DFT results

Task: estimate the r2SCAN+rVV10 result for Ba₂YInSe₅ (Cmc2₁, #36).
Answer: bulk modulus 40 GPa

Task: estimate the r2SCAN+U+rVV10 shifted to the HSE06 gap result for CoMn₂O₆ (Cmce, #64).
Answer: onset of direct absorption at 1 per μm 2.96 eV, theoretical onset above band gap 0.35 eV, onset of direct absorption at 10 per μm 3.15 eV, direct absorption at 589 nm 0.00 per μm and efficiency of an ideal solar cell 0.5 μm thick by direct absorption 4.8 %